Simulation summary

amorphous indium gallium oxide with an atomic In:Ga ratio of 3:1, In atom (bonded to 6 O at 2.06 to 2.48 Å), melt-quench model no. 4, without defects; r2SCAN meta-GGA (remark: such values missed their lab check, which had only other elements; a learned potential made the glass); quadrupole coupling constant C_Q of ¹¹⁵In: -225 MHz; EFG asymmetry parameter η: 0.74
otherwise clean Si(001)-2×1 with one P atom in the nearest like top site not bonded to the site, reaction H* + H* → H2(g) (recombinative desorption) at the two atoms of one dimer (Si-H and Si-H), 2.36 nm² simulation cell; rev-vdW-DF2//r2SCAN+rVV10 (remark: r2SCAN+rVV10 missed its lab check on barriers); activation energy: 2.41 eV; ΔE‡_rev (adsorbed products): 0.61 eV
vacant O site in amorphous In–Ga–Zn oxide (In:Ga:Zn = 5:1:6), S1 (162-atom structural model); HSE06 + transition-state theory with r2SCAN prefactors (remark: a learned potential made the glass; not checked against measurements; the highest saddle's energy is only estimated); log D (base 10, D in cm²/s) for the +2 charge state at 100 °C: -17.3; log D (base 10, D in cm²/s) for the +2 charge state at 200 °C: -13.9; log D (base 10, D in cm²/s) for the +2 charge state at 300 °C: -11.7; log D (base 10, D in cm²/s) for the +2 charge state at 400 °C: -10.3
amorphous InGaZnO$_{4}$ with a low mass density of 5.53 g cm⁻³, O atom (bonded to 1 In, 1 Ga and 1 Zn; 2.83 Å from the defect) (the lower in shift of 2 such) at an O vacancy holding two H (charge 0; as two H on metals; the missing O was bonded to 3 In and 1 Ga; nearest metals Ga at 1.9 Å, In at 2.3 Å, In at 2.4 Å, In at 2.8 Å and In at 3.6 Å); r2SCAN meta-GGA (remark: not checked against measurements; a learned potential made the glass; includes a lasting rearrangement of the glass; with the core hole its sign may differ); initial-state O 1s binding energy relative to the average for oxygen in the defect-free film: -0.46 eV; initial-state O 1s core-level shift (CLS) from the same atom's binding energy in the pristine structure: 0.08 eV
clean RuAl(110), surface Ru atom (bonded to 6 Al and 4 Ru, and to N of the adsorbate; 0.2 Å above the adsorbate-free surface's top heavy atom) beside reacted SiH(NMe2)3 (split into C6H18N3Si (on Ru) and H (on Ru)), adsorbed at a surface density of 1.00 × 10¹⁴ per cm²; r2SCAN+rVV10 (remark: other products may be lower); d$_{min}$(Ru–Al): 2.56 Å; distance from Ru to its farthest bonded Al neighbor: 2.70 Å; Ru-Ru bond length (min): 3.00 Å; upper end of the Ru–Ru bond-length range: 3.12 Å; length of the Ru-N bond to the adsorbed species: 2.25 Å
dissociative attachment of a free electron to CF$_{3}$CH$_{2}$OH (gas phase, products OCH$_{2}$CF$_{3}$⁻ and H), parent molecule: 2,2,2-trifluoroethanol; B2GP-PLYP-D3(BJ)//ωB97X-D3(BJ) (remark: not checked against measurements); E$_{th}$ (thermochemical, 0 K): 1.95 eV
an isolated pair of neutral Fe and Os atoms, lowest electronic state found, head-on collision, by centre-of-mass energy; scalar-relativistic r2SCAN (remark: not checked against measurements); distance of closest approach at 300 eV: 0.848 Å; distance of closest approach at 1000 eV: 0.643 Å; distance of closest approach at 3000 eV: 0.4669 Å
gaseous CoO, name: cobalt monoxide; PBE0-D3(BJ)//ωB97X-D3(BJ) (remark: not checked against measurements; the double hybrid and the other functionals disagree; a ground state's spin is unsure); VDE (anion): 1.64 eV
aqueous cleavage of the Ti-N bond of Ti(NH2)3-NHTi(NH2)3 (a cluster model of a nitrogen-rich nitride of Ti) by HF, extra explicit waters: 3, etchant: 1 M, path: new group binds to the metal first; ωB97M-V/C-PCM//B3LYP-D4 (remark: this method missed its lab check; includes the metal's uptake of water; the metal may hold too few waters; forms with a further bridge, which can be much lower, were left out); relative Gibbs energy of the pre-reactive complex (25 °C, separated reactants as zero): -352.2 kJ/mol; ΔG$_{TS1}$ relative to the sum of the isolated reactants (Ti–F bond making, T = 25 °C): -351.4 kJ/mol; relative free energy of the pre-cleavage intermediate carrying a new non-aqua ligand on the metal (25 °C, sum of isolated reactants set to zero): -397.2 kJ/mol; Gibbs energy at 25 °C of the second transition state, where the titanium–nitrogen bond breaks, referenced to infinitely separated reactants: -367.8 kJ/mol; product-complex free energy at 25 °C, referenced to the free reactants: -372.1 kJ/mol
gas-phase reaction [AlMe2(SH)]2 → 2 AlMe2(SH); r2SCAN-D4//PBE0-D3(BJ) (remark: not checked against measurements); enthalpy of dissociation at 298 K: 159.9 kJ/mol
m-HfO$_{2}$, W-for-Hf substitution (W$_\text{Hf}$), charge +1, spin 1/2, about C1 symmetry, nucleus: Hf with 7 O at 2.04 to 2.28 Å, 3.41 Å from the atom with the most spin; DD-PBE0 on HSE06 geometries (remark: hardly checked against measurements for such a metal; the isotropic part lacks core polarization); isotropic hyperfine coupling constant of ¹⁷⁷Hf: 7.28 MHz; b(¹⁷⁷Hf) in A∥ = a + 2b: 0.67 MHz
Mo(110), with half a layer of O in threefold hollows (2×1), N atom (in C6H18N3Ti; bonded to 2 C and Ti; one of 2 alike) of the adsorbed product of the step Ti(NMe2)4 → Ti(NMe2)3* + NMe2*, coverage 0.89 per nm²; r2SCAN ΔSCF on r2SCAN+rVV10 geometries (remark: its lab check passed, but had no case like this; the product may have lower forms); N 1s core-level binding energy (CLBE, Fermi-level reference, aligned to one measured peak): 397.82 eV
cassiterite (SnO$_{2}$), Sn vacancy defect next to an O vacancy defect (Vac$_\text{Sn}$–Vac$_\text{O}$), lowest-energy structure taken separately for each charge; r2SCAN meta-GGA (remark: not checked against measurements); relaxation volume for q = -2, E$_{F}$ at the VBM: 6.6 Å3; relaxation volume for q = -2, E$_{F}$ at the CBM: -10.5 Å3; sensitivity of the defect formation energy to biaxial tensile strain in the (001) plane, charge state -2, electron chemical potential at the VBM: -159 meV/%; dE_f/dε (uniaxial stress ∥ [100], tensile ε > 0, q = -2, E$_{F}$ = E$_{VBM}$): -32 meV/%
CH4 adsorbed on bare β-Si3N4(0001), coverage 0.67 per nm², intact; r2SCAN+rVV10 (remark: not checked against measurements; the surface is metastable, as it has a lower form; at best metastable, as a reacted form is lower in r2SCAN+rVV10); adsorbate binding energy E$_{b}$ (more negative = stronger binding): -0.40 eV
gas-phase reaction TiEt4 + H2S → TiEt3(SH) + C2H6; PBE0-D3(BJ) (remark: not checked against measurements; the barrier from the reactants' complex may be much higher); single-step enthalpy of the transition state relative to separated reactants at 298 K: 14.0 kJ/mol; entropy of the transition state relative to the separated reactants at 298 K and 1 bar, single step: -179 J/(mol K)
HfZrO$_{4}$ (hafnium zirconium oxide) (space group Pc, #7), Y-for-Hf substitution (Y$_\text{Hf}$), μ$_{tot}$(q = +1) = 2 μB, μ$_{tot}$(q = 0) = 1 μB, q = 0 in a metastable atomic configuration; HISS (remark: the same atoms are lower as another defect; the host also self-traps holes; such values missed their lab check); vertical valence-band-to-defect transition energy, initial charge +1: 2.39 eV
otherwise clean Si(001)-(2×1) surface, reaction SiCl3* → SiCl2* + Cl* (decomposition of an adsorbed fragment; the group's Cl moves to a surface Si atom that is two bonds from its site, and its Si atom bonds to a surface Si atom that is two bonds from its site) at the two atoms of one dimer (Si-SiCl3 and Si-Cl), 2.36 nm² simulation cell; rev-vdW-DF2//r2SCAN+rVV10 (remark: not checked against measurements; a state with two lone dangling bonds may have a lower, spin-polarized form); reaction energy (negative = exothermic): -0.37 eV
α-AlF$_{3}$(01$\bar{1}$2) carrying one AlF$_{3}$ adspecies, reaction AlI* + F* + HI(g) → AlI2* + HF(g) at the added Al atom (originally bonded to 5 F), in-plane supercell area: 1.92 nm2; ωB97M-V//r2SCAN+rVV10 (remark: not checked against measurements; a state may be metastable); reaction energy of the ligand's uptake: 0.56 eV
substitutional Sn at a site 3.9 Å below the Pd(100) surface; rev-vdW-DF2; Sn height above the topmost atoms of the clean surface: -3.83 Å; off-center displacement of Sn: 0.05 Å; shortest d(Sn–Pd): 2.77 Å; Bader charge on Sn: 0.92 e; maximum displacement of the host atoms: 0.09 Å
amorphous Ga2O3, Ga atom (neighbours O at 1.80, 1.83, 1.85 and 1.90 Å; nearest metal Ga at 2.78 Å; 4.29 Å from the defect) at an O vacancy (charge +1; the missing O was bonded to 2 Ga; nearest metals Ga at 1.9 Å, Ga at 2.9 Å, Ga at 3.1 Å, Ga at 3.4 Å and Ga at 3.5 Å); LAK on r2SCAN geometries (remark: not checked against measurements; a learned potential made the glass; the isotropic part lacks core polarization; this form is never the stable one in HSE06); ⁶⁹Ga isotropic HFC constant: 22.8 MHz; principal value of A(⁶⁹Ga) with the smallest magnitude: 21.2 MHz; gallium-69 principal hyperfine parameter A of intermediate magnitude: 21.9 MHz; principal ⁶⁹Ga hyperfine coupling constant of largest magnitude: 25.4 MHz
the reaction Ru(cyclo[CH2CHCHCHCHCH])* → Ru* + cyclo[CH2CHCHCHCHCH]* on Ru/Si-terminated CsCl-type RuSi(110); RPBE//rev-vdW-DF2 (remark: this method puts whole depositions too far uphill); reaction energy for separately adsorbed reactants and products: 1.60 eV
the reaction CH2NH2* → CH2NH* + H* on Co(0001); rev-vdW-DF2; TS N···H distance (bond cleavage): 1.47 Å; modulus of the imaginary harmonic frequency of the transition structure on a rigid slab: 1189 cm^-1; Q$_{ads}$^TS (Bader, net): -0.37 e; ZPE(TS) − ZPE(reactant state): -0.23 eV
amorphous gallium zinc oxide with an atomic Ga:Zn ratio of 1:5, Zn atom (neighbours O at 1.89, 1.90 and 2.00 Å; nearest metal Zn at 2.65 Å; 1.94 Å from the defect) at an O vacancy (charge +1; the missing O was bonded to 4 Zn; nearest metals Zn at 1.8 Å, Zn at 1.9 Å, Zn at 2.0 Å, Zn at 2.4 Å and Zn at 3.1 Å); LAK on r2SCAN geometries (remark: not checked against measurements; a learned potential made the glass; the isotropic part lacks core polarization; this form is never the stable one in HSE06); isotropic HFCC of ⁶⁷Zn: 187 MHz; zinc-67 principal hyperfine parameter A of smallest magnitude: 172 MHz; intermediate-magnitude principal value of the ⁶⁷Zn hyperfine tensor: 177 MHz; ⁶⁷Zn hyperfine principal value (largest in magnitude): 210 MHz
bare TiN(100), inhibitor layer of hexanethiol (bound by HexSH → C6H13S* + ½ H2), 1.78 nm² cell; r2SCAN+rVV10 (remark: this method missed its lab check on layers' densities and losses); saturation density of molecules, until sites are exhausted or further molecules bind over 0.9 eV more weakly than the first: 5.6 molecules per nm²